O on As's site near the interface of Al2O3 on As-terminated In0.5Ga0.5As(001) (4.4 Å into the In0.5Ga0.5As from interface 1, the upper As-terminated (001) face of In0.5Ga0.5As against Al2O3) was studied in HISS (remark: one site in one model; a metastable level in HSE06; the same calculation in HSE06 missed its lab check), where its +1/0 CTL relative to the In0.5Ga0.5As VBM equals 0.79 eV.